PET-OMat-S (machine-learned potential) run on C₂Fe₃Ga (P6₃/mmc, no. 194) finished: elastic stiffness constant C44 = 72.40 GPa, VRH Poisson's ratio = 0.327, longitudinal sound velocity vl (polycrystalline) = 6.088 km/s, isotropic aggregate VS = 3.088 km/s, elastic Debye temperature θD = 481.3 K
SevenNet-l3i5 (machine-learned potential) run on LaRhPtSi2 (P4/nmm) finished: elastic stiffness constant C44 = 47.69 GPa, VRH Poisson's ratio = 0.359, longitudinal sound velocity vl (polycrystalline) = 4.665 km/s, isotropic aggregate VS = 2.186 km/s, elastic Debye temperature θD = 279.4 K
MACE-MPA-0 (machine-learned potential) run on AgCuFePt (I-4m2, no. 119) finished: elastic stiffness constant C44 = 90.47 GPa, VRH Poisson's ratio = 0.338, longitudinal sound velocity vl (polycrystalline) = 4.401 km/s, isotropic aggregate VS = 2.178 km/s, elastic Debye temperature θD = 299.0 K
PET-OMAD-S (machine-learned potential) run on Al₄As₄SZn (R3m, no. 160) finished: elastic stiffness constant C44 = 31.13 GPa, VRH Poisson's ratio = 0.278, longitudinal sound velocity vl (polycrystalline) = 5.512 km/s, isotropic aggregate VS = 3.057 km/s, elastic Debye temperature θD = 360.6 K
PET-OMat-S (machine-learned potential) run on Fe7Sn (I4/mmm) finished: elastic stiffness constant C44 = 100.2 GPa, VRH Poisson's ratio = 0.296, longitudinal sound velocity vl (polycrystalline) = 4.943 km/s, isotropic aggregate VS = 2.663 km/s, elastic Debye temperature θD = 379.9 K
PET-OMat-S (machine-learned potential) run on C₄Cr₂TaZr (R-3m, no. 166) finished: elastic stiffness constant C44 = 150.6 GPa, VRH Poisson's ratio = 0.236, longitudinal sound velocity vl (polycrystalline) = 6.748 km/s, isotropic aggregate VS = 3.967 km/s, elastic Debye temperature θD = 598.8 K
r²SCAN run on MnCoZrSi2 (I-4m2) (remark: doubtful) finished: elastic stiffness constant C44 = 95.03 GPa, orbital magnetic moment of the most magnetic element = 0.023 μ_B, VRH Poisson's ratio = 0.268, longitudinal sound velocity vl (polycrystalline) = 6.686 km/s, isotropic aggregate VS = 3.763 km/s, elastic Debye temperature θD = 512.7 K
SevenNet-l3i5 (machine-learned potential) run on CCr₂Sr₄ (I4₁/amd, no. 141) (remark: not the ground state) finished: elastic stiffness constant C44 = 21.09 GPa, VRH Poisson's ratio = 0.216, longitudinal sound velocity vl (polycrystalline) = 3.564 km/s, isotropic aggregate VS = 2.144 km/s, elastic Debye temperature θD = 220.0 K
MACE-MPA-0 (machine-learned potential) run on C₃HfSiTi₃ (R3m, no. 160) finished: elastic stiffness constant C44 = 112.1 GPa, VRH Poisson's ratio = 0.237, longitudinal sound velocity vl (polycrystalline) = 7.271 km/s, isotropic aggregate VS = 4.270 km/s, elastic Debye temperature θD = 608.9 K
PET-OMat-S (machine-learned potential) run on NbRh6Ga (P4/mmm) finished: elastic stiffness constant C44 = 146.3 GPa, VRH Poisson's ratio = 0.308, longitudinal sound velocity vl (polycrystalline) = 5.645 km/s, isotropic aggregate VS = 2.975 km/s, elastic Debye temperature θD = 406.0 K
r²SCAN run on As₂Cr (P-6m2, no. 187) finished: elastic stiffness constant C44 = 62.72 GPa, VRH Poisson's ratio = 0.293, longitudinal sound velocity vl (polycrystalline) = 5.203 km/s, isotropic aggregate VS = 2.814 km/s, elastic Debye temperature θD = 362.6 K
HSE run on OPbTi₃ (Pm-3m, no. 221) finished: elastic stiffness constant C44 = 85.18 GPa, maximum spin magnetic moment on a single atom = 1.074 μ_B, VRH Poisson's ratio = 0.139, longitudinal sound velocity vl (polycrystalline) = 5.205 km/s, isotropic aggregate VS = 3.369 km/s, elastic Debye temperature θD = 441.3 K